DFT results

r2SCAN+U predicts that Ti4VO8 [P1] has a Weiss temperature of -63 K. r2SCAN shifted to the HSE06 gap predicts that NaBaScSi2O7 [P21/m] has a long-wavelength refractive index of 1.71, an ε∞ of 2.93, a 589 nm refractive index of 1.73, a long-wavelength refractive-index anisotropy of 0.028, a refractive-index anisotropy at 589 nm of 0.030 and an Abbe number of 54.